DFT results

compound & system & functional & remark & result \\
\hline
a-SiCN:H with 39 at.% H (modeled as Si36N22C28H54) & reaction Si-H + HBr → Si-Br + H2 of one molecule with one Si-H bond, at one 1.5 Å bond picked as typical, with the attacked Si bonded to 1 H, 1 N and 2 C, and the leaving H to 1 Si, at the transition state & r2SCAN+rVV10 & the glass is a bond-switching model & imaginary frequency ν‡ with the rest of the glass network frozen 129 cm⁻¹; Si···H separation of the attacked centre and the leaving atom 2.79 Å; Si–Br_mol distance at the attacked Si 4.54 Å; r(Br_mol···H_transferred) 2.50 Å; r(H···H) between the transferring and leaving atoms 0.76 Å \\
gas-phase ligand exchange Ni(CH2CHCH2)Cp + Al(CH3)3 → Ni(CH2CHCH2)(CH3) + Al(CH3)2Cp & - & transition-state theory with Eckart tunneling on PBE0-D3(BJ)//ωB97X-D3(BJ) & not checked against measurements; in ωB97M-V at 300 °C it's limited by the products' separation, so only an upper bound & log₁₀ of the second-order rate constant (cm³ molecule⁻¹ s⁻¹) in the infinite-pressure limit at 100 °C -26.6; log₁₀ of the second-order rate constant (cm³ molecule⁻¹ s⁻¹) in the infinite-pressure limit at 200 °C -22.7; log₁₀ of the second-order rate constant (cm³ molecule⁻¹ s⁻¹) in the infinite-pressure limit at 300 °C -20.1; log₁₀ of the second-order rate constant (cm³ molecule⁻¹ s⁻¹) in the infinite-pressure limit at 400 °C -18.8 \\